Calculated properties

Compound, Case, Theory, Shortest bond from adsorbate C to surface Mo [Å], Shortest bond from adsorbate H to surface Mo [Å], Shortest bond from adsorbate O to surface Mo [Å], Longest C-H bond length within the adsorbate [Å], C-C bond length within the adsorbate [Å], C-O bond length within the adsorbate [Å]
PF3-precovered Mo(110) (3.6 PF3 per nm²) with adsorbed CH2CH2OH, 1.12 nm² of surface per periodic cell, rev-vdW-DF2, 2.32, 2.12, 2.30, 1.14, 1.51, 1.52